RPBE on r²SCAN geometries predicts that lanthanum impurity atoms dissolved in zirconium (No. 194) (remark: the same calculation in r2SCAN missed its lab check on differences between solutes) has an equilibrium activation energy for diffusion by the vacancy mechanism, relative to its most stable site of 2.46 eV. PBEsol on r²SCAN geometries gives gold impurity atoms dissolved in tungsten (No. 223) (remark: the same calculation in r2SCAN missed its lab check on differences between solutes) an equilibrium activation energy for diffusion by the vacancy mechanism, relative to its most stable site of 6.66 eV. optB86b-vdW on r²SCAN geometries gives lanthanum impurity atoms dissolved in gold (No. 225) (remark: the same calculation in r2SCAN missed its lab check on differences between solutes) an equilibrium activation energy for diffusion by the vacancy mechanism, relative to its most stable site of 0.67 eV. PBEsol on r²SCAN geometries gives lanthanum impurity atoms dissolved in rhenium (No. 194) (remark: the same calculation in r2SCAN missed its lab check on differences between solutes; may not be converged with the cell's size; this route is in doubt) an equilibrium activation energy for diffusion by the vacancy mechanism, relative to its most stable site of 4.22 eV. r2SCAN gives dissolved Na in Al (Fm-3m) (remark: this method missed its lab check on differences between solutes) an equilibrium activation energy for diffusion by the vacancy mechanism, relative to its most stable site of 1.32 eV. r2SCAN gives yttrium impurity atoms dissolved in hafnium (No. 194) (remark: this method missed its lab check on differences between solutes) an equilibrium activation energy for diffusion by the vacancy mechanism, relative to its most stable site of 3.41 eV. optB86b-vdW on r²SCAN geometries gives lanthanum impurity atoms dissolved in tantalum (No. 229) (remark: the same calculation in r2SCAN missed its lab check on differences between solutes) an equilibrium activation energy for diffusion by the vacancy mechanism, relative to its most stable site of 3.28 eV. r2SCAN gives lithium impurity atoms dissolved in niobium (No. 229) (remark: this method missed its lab check on differences between solutes) an equilibrium activation energy for diffusion by the vacancy mechanism, relative to its most stable site of 3.18 eV.